Calculated properties

Q: What does r2SCAN+U+rVV10 give for Cs$_3$Cu$_2$Cl$_7$ (Ccce)?
A: The energy above hull is 3 meV/atom and the density is 3.77 g/cm³.